TaGe (P2_13) was studied in RPA@r²SCAN, where its formation energy equals -0.35 eV per atom.
ReTa8 (I4/mmm) was studied in HSE06 hybrid DFT, where its calculated band gap equals 0.00 eV.
Within r²SCAN+D3(BJ), CS2 (Pnma) (remark: doubtful) is found to have an electron effective mass of 1.47 electron masses.
Mg3Be2Se4Te (Imm2) was studied in r2SCAN meta-GGA, where its hole mass (harmonic mean over directions) equals 0.600 m_e.
tetrataenite (NiFe) was studied in WC, where its calculated band gap equals 0.00 eV.
K2NaUI6 (Fm-3m) was studied in SOGGA, where its largest spin moment on one atom equals 2.874 μB.
Within r2SCAN meta-GGA, SnNb7 (I4/mmm) is found to have a lattice constant a of 4.693 Å, a lattice constant c of 13.43 Å, a density of 8.634 g/cm³, a mean distance to the nearest neighbour of 2.845 Å, a shortest distance from Nb to its first shell of neighbours of 2.813 Å and a longest distance from Nb to its first shell of neighbours of 3.550 Å.
CdSnZn2Te4 (I-4) (+1.5% biaxial strain in the (001) plane, other dimensions held) was studied in CAM-B3LYP, where its calculated band gap equals 3.09 eV.
Within optB86b-vdW, Ti2Ir3CuSi4 (P-4m2) (on the lattice of Zr2Ir3CuSi4) is found to have a density of states within about 0.2 eV of the Fermi level of 0.584 states/eV per atom.
Within LAK, In8AsP3Sb4 (C2) is found to have an electron effective mass of 0.05 electron masses.
Within PET-MAD-S 1.6+D3(BJ) (machine-learned potential), 21R-SiC (R3m) (+2.25% shear strain between [1-100] and [11-20]) is found to have an energy relative to the unstrained cell of 2.730 meV/atom and a shear stress of 3.877 GPa.
Within HSE06 hybrid DFT, RbHSe (P21/m) is found to have a formation energy of -0.77 eV per atom.
TaSn2PtTe8 (P3m1) was studied in vdW-DF-cx, where its density of states within about 0.4 eV of the Fermi level equals 0.555 states/eV per atom.
Within DFT (PBEsol), CrHfZrC (P-6m2) is found to have a magnetic moment of 0.10 μB per atom.
Within SCAN0, GeBr4 (C2/c) (under an applied pressure of 8 GPa) is found to have a calculated smallest direct gap of 4.827 eV.
Within DFT (PBEsol), t-VLaO4 (under biaxial strain of +2.25% in the (001) plane, other dimensions fixed) is found to have a calculated smallest direct gap of 3.036 eV.
Within r2SCAN meta-GGA, CrNbMo2W2C6 (Cm) (-2.4% equibiaxial strain in (001)) is found to have a longest distance from W to its first shell of neighbours of 2.165 Å and a strain normal to the (001) plane of 1.698 %.
Within DFT (PBEsol), BiSrCs (P4/nmm) (under an applied pressure of 3 GPa) is found to have a hole mass (harmonic mean over directions) of 0.633 m_e and a median energy of the optical transitions of 3.242 eV.
Within MACE-MPA-0 (machine-learned potential), Cu2PtSc3 (P4/mmm) is found to have a volume of 17.5 Å³ per atom.
Sc2Hg3Sb4 (P-43m) was studied in HSE06 hybrid DFT, where its calculated smallest direct gap equals 1.115 eV.
Cu2C3S3 (P-1) was studied in BEEF-vdW, where its density of states within about 0.4 eV of the Fermi level equals 0.226 states/eV per atom.
Within r2SCAN meta-GGA, Al4CuZnO8 (F-43m) (under an applied pressure of 4 GPa) is found to have a density of states within about 0.4 eV of the Fermi level of 0.221 states/eV per atom, a spin polarisation near the Fermi level of -98.02 % and a largest spin moment on one atom of 0.651 μB.
N2O (Pnma) was studied in DFT-LDA, where its calculated band gap equals 5.82 eV.
PbMgSSe (R3m) (+1.2% strain applied along the [0001] axis) was studied in HSE06@PBE, where its calculated smallest direct gap equals 1.767 eV.
YRh2B2C (I4/mmm) (at 20 GPa) was studied in HSE06 hybrid DFT, where its density of states within about 0.2 eV of the Fermi level equals 0.206 states/eV per atom.
HgPbSe2 (Pmc2_1) was studied in HSE06 hybrid DFT, where its onset of strong absorption (10 per μm) equals 2.474 eV, its reflectance at 589 nm equals 27.53 %, its refractive index at 589 nm equals 3.184, its extinction coefficient at 589 nm equals 0.262, its refractive index at 193 nm equals 1.609 and its extinction coefficient at 193 nm equals 1.565.
Cr7V (I4/mmm) (under an applied pressure of 6 GPa) was studied in DFT (PBEsol), where its volume equals 11.1 Å³ per atom.
Within DFT (PBEsol), HgBe2CdS4 (I-42m) is found to have an electron effective mass of 0.20 electron masses.
Within GFN1-xTB (tight binding), Ge3Si (Pmma) is found to have a volume of 23.7 Å³ per atom.
Within r2SCAN meta-GGA, GaAlIn2P2As2 (P2) is found to have a volume of 24.2 Å³ per atom.
Cu3MgS3Te (P3m1) was studied in vdW-DF3-opt1 (remark: doubtful: it includes the strain energy of another functional's geometry), where its formation energy equals -0.46 eV per atom.
Within BEEF-vdW, In4GaN4Bi (R3m) is found to have a density of states within about 0.2 eV of the Fermi level of 0.121 states/eV per atom.